gaseous AlMe(OMe)2, name: dimethoxo(methyl)aluminium by binary-encounter-Bethe (BEB) theory on G0W0 levels//ωB97X-D3(BJ) (remark: not checked against measurements) => electron-impact total ionization cross section (TICS) at 12 eV 0.387 Å², electron-impact total ionization cross section (TICS) at 15 eV 1.75 Å², electron-impact total ionization cross section (TICS) at 20 eV 5.20 Å², electron-impact total ionization cross section (TICS) at 30 eV 10.3 Å², electron-impact total ionization cross section (TICS) at 50 eV 14.6 Å², electron-impact total ionization cross section (TICS) at 70 eV 15.6 Å²
unsaturated bond on three-coordinate Si (nearest neighbors Ge, O and Si) near the boundary between SiO₂ and the (001) face of Si₀.₅Ge₀.₅ strained to the lattice parameter of Si, 0.7 Å into the Si0.5Ge0.5 from interface 2, total charge 0, reaction: Si• + H2 → Si-H + H by HISS (remark: one path at one site in one model; the same calculation in HSE06 missed its lab check) => ΔE of reaction, isolated reactants to isolated products 1.14 eV
rhombohedral Bi₂Se₃ (space group R3̄m), Gd on the Bi site, with the pure elements as reservoirs by rev-vdW-DF2 with HSE06 band edges (remark: the guest's 4f shell is frozen; not checked against measurements) => energy of defect formation with the Fermi level at the gap centre -3.60 eV, preferred defect charge q with the electron chemical potential at mid-gap 0.00 e
Pd diffusion in Ir (bulk) by DFT (PBEsol) (remark: the same calculation in r2SCAN missed its lab check) => Qd, including any defect formation 4.54 eV
SiH3(NMe2) adsorbed on fluorinated rutile SnO2(110), with 4.7 terminal F and 4.7 bridging F per nm², coverage 0.78 per nm², reacted: its Si on 2 F, rearranged, and in the adsorbate 1 Si-H bond opened and 1 N-H bond formed by RPBE-D3//r²SCAN+rVV10 (remark: not checked against measurements; electrons probably enter the slab's conduction band, so it's sensitive to the cell and method; depends on the slab's thickness; other products may be lower) => reactive adsorption energy from the gas (negative if exothermic) -3.32 eV
amorphous In-Ga-Zn oxide (In:Ga:Zn = 5:1:6), O atom (neighbours Ga at 1.94 Å (which has 5 O), In at 2.04 Å (6 O), In at 2.09 Å (5 O); 2.55 Å from the defect) at interstitial H (charge -1; as H on metal; nearest metals In at 1.8 Å, In at 1.9 Å, In at 2.8 Å, Ga at 3.1 Å and In at 3.5 Å) by LAK ΔSCF on r²SCAN geometries (remark: not checked against measurements; a learned potential made the glass; usually not the lowest form at this charge; includes a lasting rearrangement of the glass; without the cell's charged background, about 0.2 eV higher per unit of positive charge) => O 1s XPS binding energy shift vs. the mean over O atoms in the defect-free film -0.78 eV
Al₂SbAs (space group P4̄m2), Na in an interstitial position, an ordered alloy by HSE06 hybrid DFT (remark: a lower state may be missing; this method missed its lab check) => max. stable charge state q 1 e, lower end of the stable charge-state range 0.00 e
CoSi₂, (597) face, fluorite structure, unreconstructed, terrace ending in a whole Si-Co-Si layer, vicinal to (111), second lowest-energy edge termination in PBEsol at midway chemical potentials, whose least coordinated atom is Si with 5 neighbours, stoichiometric by r²SCAN+rVV10 on rescaled PBEsol geometries (remark: not checked against measurements) => work function 5.06 eV
otherwise clean InP(111)A-2×2, reaction CH3* → CH3(g) (desorption of a radical) at a surface In atom, a neighbouring P bears nothing, 1.80 nm² cell by rev-vdW-DF2//r²SCAN+rVV10 (remark: not checked against measurements) => energy cost of desorption 1.17 eV
PbTiO₃ in its perovskite form, (110) film at -2% biaxial strain, space group Pm by r²SCAN+rVV10 (remark: not checked against measurements) => CN_eff(Ti) 5.1, max. Ti displacement from ideal site 0.27 angstrom, max. O displacement from ideal site 0.02 angstrom
reaction Ru(dmbd)(CO)3(g) + Al(C2H5)3(g) → RuAl(s) + dmbd(g) + 3 C2H4(g) + 3 CO(g) + 3/2 H2(g), dmbd: 2,3-dimethylbutadiene by r²SCAN+rVV10//rev-vdW-DF2 (remark: this method missed its lab check, putting depositions too far uphill) => electronic energy change of the reaction, ΔE 4.65 eV, reaction Gibbs energy at 200 °C with all gaseous species at partial pressures of 1 bar -0.19 eV, reaction Gibbs energy at 300 °C with all gaseous species at partial pressures of 1 bar -1.07 eV, reaction Gibbs energy at 400 °C with all gaseous species at partial pressures of 1 bar -1.94 eV
low-cristobalite SiO₂(101) carrying 4.9 single (Q³) SiOH groups per 100 Å², reaction O-SiMe(OMe)2* + H2O → O-SiMe(OH)(OMe)* + MeOH (co-reactant's ligand exchange; following O-H* + SiMe(OMe)3 → O-SiMe(OMe)2* + MeOH; the grafted Si is bonded to one O of the surface), 1.63 nm² cell by rev-vdW-DF2//r²SCAN+rVV10 (remark: not checked against measurements) => reactant Ead (negative for exothermic adsorption) -0.69 eV, net energy change from isolated reactants to isolated products 0.10 eV, overall reaction energy at the most favourable site found (isolated reactants → isolated products) -0.02 eV, reaction energy from isolated reactants to adsorbed products (before desorption) -0.70 eV, energy change on desorption of the product molecule (adsorbed → gas) 0.81 eV